Computed values

Compound, Space group, Case, Functional, Remark, ΔE_sub [eV]
In8SeS7, Pm, "P substituting for S (site 1 of 7), 1 in 14", r²SCAN-L, doubtful: it includes the strain energy of another functional's geometry, 2.2
Cd2MgSSe2, Imm2, "substitutional Bi on the Se site, 1 of 10 replaced", SevenNet-l3i5 (machine-learned potential), -, 2.4
ReCs3O4, I-42m, "substitutional Ba on the Cs site (site 1 of 2), 1 of 12 replaced", LDA, doubtful: it includes the strain energy of another functional's geometry, -0.4
Zr3V3C, Fd-3m, "Si substituting for C, 1 in 4", PBEsol, -, 1.8
PdSr2Ba, Cmcm, "substitutional Ca on the Sr site, 1 of 12 replaced", r²SCAN+SOC, doubtful: it includes the strain energy of another functional's geometry, 0.0
Ga3Zn4Ba2Ge, C222, "substitutional Cd on the Ga site (5-fold site), 1 of 9 replaced", r²SCAN+rVV10, doubtful, 0.4
Ag3PS4, Pmn21, "Ge substituting for Ag (site 1 of 2), 1 in 12", PBEsol, -, 0.9
3C-SiC, -, "substitutional Mg on the Si site, 1 of 27 replaced", HSE06, -, 5.0